DFT results

Task: estimate the rev-vdW-DF2 on r2SCAN+rVV10 geometries result for the reaction Si-H + CH3OH → Si-OCH3 + H2 of one molecule with one Si-H bond in Si44N62H26 model of a-SiN:H with 20% hydrogen content (at one 1.48 Å bond picked as typical, with the attacked Si bonded to 1 H and 3 N, and the leaving H to 1 Si) (remark: the same calculation in r2SCAN+rVV10 missed its lab check on reaction energies; the glass is a bond-switching model).
Answer: ΔE_rxn (vs. free molecule + empty glass, by-product removed to the gas phase, negative = favourable) -0.45 eV

Q: What does RPBE//rev-vdW-DF2 give for the reaction CHCHCHC* → CHCHC* + CH* on Co/Si-terminated CoSi(100) (remark: not checked against measurements)?
A: The energy of reaction with all species adsorbed separately is 0.50 eV.

Task: estimate the PBE0-D3(BJ) on r2SCAN+rVV10 geometries result for the reaction Si-O + HF → Si-F + H-O of one molecule with one Si-O bond in Si40O40N18C10H14 model of amorphous SiOCN with 11 at.% hydrogen (lowest found in a search over such bonds) (remark: the same calculation in r2SCAN+rVV10 missed its lab check on reaction energies; the glass is a bond-switching model).
Answer: ΔE_rxn (vs. free molecule + empty glass, negative = favourable) -1.26 eV

Q: What does RPBE//rev-vdW-DF2 give for the reaction MoO2Br2* + H* → MoO2Br* + HBr* on Si-terminated tetragonal MoSi2(112) (remark: this method puts whole depositions too far uphill; the surface itself rearranges)?
A: The energy of reaction with all species adsorbed separately is 0.43 eV.

Task: estimate the r2SCAN+rVV10 result for the reaction [C2H3O2]* + Ru(acac)2(CO)2 → [C2H3O2]Ru(acac)2(CO)* + CO (Ru(acac)2(CO)2 = bis(acetylacetonato)dicarbonylruthenium) at a full inhibitor layer of acetic acid (bound by AcOH + OH* → C2H3O2* + H2O; 3.4 per nm²) on amorphous SiO2 surface bearing 4.1 OH groups per nm² (1.45 nm² cell) (remark: not checked against measurements; one patch of a glass that a learned potential made; the slab has a lower form).
Answer: energy change of reaction from isolated reactants to adsorbed products 0.51 eV

Task: estimate the r2SCAN+rVV10 result for the reaction Si-O + H2 → Si-H + H-O of one molecule with one Si-O bond in organosilicate glass (SiCOH) with CH2 as a quarter of its bridges (modelled as Si32C16O48H32) (at one 1.63 Å bond picked as typical, with the attacked Si bonded to 4 O, and the leaving O to 2 Si at an angle of 128° to the bond) (remark: this method missed its lab check on reaction energies; the glass is a bond-switching model).
Answer: ΔE_rxn (vs. free molecule + empty glass, negative = favourable) 1.88 eV

Q: What does r2SCAN+rVV10 give for the reaction [C4H9S]* + MoCl5 → Cl* + [C4H9S]MoCl4 at a full inhibitor layer of butanethiol (bound by BuSH + OH* → C4H9S* + H2O; 4.1 per nm²), less one molecule per cell, on amorphous MoO3, OH coverage 4.1 nm⁻² (native MoOx model) (1.46 nm² cell) (remark: not checked against measurements; one patch of a glass that a learned potential made; other bonds change too)?
A: The reaction energy from the separated reactants to the separated products is 0.33 eV.

Q: What does rev-vdW-DF2 give for the decomposition of chemisorbed or physisorbed AlH2I to surface-bound AlHI and H on Al/Ni-terminated NiAl(110) (remark: this method puts whole depositions too far uphill)?
A: The energy of reaction with all species adsorbed separately is -0.23 eV.

Q: What does r2SCAN+rVV10//rev-vdW-DF2 give for the H-transfer step from adsorbed CH3CH(CH2)OH to the Rh(111) surface, CH3CH(CH2)OH* → CH3C(CH2)OH* + H* (remark: not checked against measurements; the slab's lower magnetic state isn't used)?
A: The energy of reaction with all species adsorbed separately is -0.43 eV.

Q: What does r2SCAN+rVV10 give for the reaction O-H* + Ru(cymene)(chd) → O-Ru(cymene)(chd·H)* (Ru(cymene)(chd) = (1,3-cyclohexadiene)(p-cymene)ruthenium) on amorphous Al2O3 surface bearing 7.2 OH groups per nm² (1.11 nm² cell) (remark: not checked against measurements; one patch of a glass that a learned potential made; the slab has a lower form)?
A: The energy change of reaction from isolated reactants to adsorbed products is -0.56 eV.

Q: What does r2SCAN+rVV10 give for the reaction B-N + NH3 → B-NH2 + H-N of one molecule with one B-N bond in amorphous SiBCN with 8% H (modelled as Si28B24N54C8H10) (at one 1.51 Å bond picked for a low product, with the attacked B bonded to 3 N, and the leaving N to 1 B and 2 Si at angles of 96° and 105° to the bond) (remark: this method missed its lab check on reaction energies; the glass is a bond-switching model; this glass's gap and easiest reactions may be those of defects)?
A: The ΔE_rxn (vs. free molecule + empty glass, negative = favourable) is -2.26 eV.

Task: estimate the optB88-vdW//r2SCAN+rVV10 result for the reaction HfCl4 → HfCl3* + Cl* at a full inhibitor layer of pivalic acid (bound by tBuCOOH → C5H9O2* + ½ H2; 3.8 per nm²) on Ru (0001), bare (1.57 nm² cell) (remark: not checked against measurements).
Answer: energy change of reaction from isolated reactants to adsorbed products -1.25 eV

Q: What does optB88-vdW//rev-vdW-DF2 give for the reaction Ir(C2H4)2(Cp)* + H* → Ir(C2H4)2* + CpH* on Al/Ir-terminated IrAl(110) (remark: this method puts whole depositions too far uphill)?
A: The energy of reaction with all species adsorbed separately is -2.03 eV.

Task: estimate the rev-vdW-DF2 result for hydrogen transfer from adsorbed Ta(NH2)Br2 to the N-terminated ε-TaN(10-11) surface to form adsorbed Ta(NH)Br2 (remark: this method puts whole depositions too far uphill).
Answer: energy of reaction with all species adsorbed separately -1.45 eV

Q: What does rev-vdW-DF2//r2SCAN+rVV10 give for the reaction O-H* + O-Zr(C5H5)(NMe2)2* → (O)2Zr(C5H5)(NMe2)* + HNMe2 (later ligand exchange; following O-H* + ZrCp(NMe2)3 → O-Zr(C5H5)(NMe2)2* + HNMe2; the grafted Zr is bonded to two O of the surface) on amorphous InGaZnO4 with 6.9 OH groups per square nanometer (1.16 nm² cell) (remark: not checked against measurements; may be largely strain; one patch of a glass that a learned potential made)?
A: The reaction energy to the separated products is 1.43 eV, the ΔE_rxn (adsorbed products, before desorption) is 0.25 eV and the desorption energy of the volatile product is 1.18 eV.

Task: estimate the RPBE//r2SCAN+rVV10 result for the reaction F* + aniline → NHPh* + HF on (111)-oriented TiN terminated by a full monolayer of fluorine instead of the next plane of nitrogen (0.93 nm² cell) (remark: not checked against measurements).
Answer: energy change of reaction from isolated reactants to adsorbed products 1.82 eV, reaction energy from the separated reactants to the separated products 1.82 eV and ΔE_des (gaseous product) 0.00 eV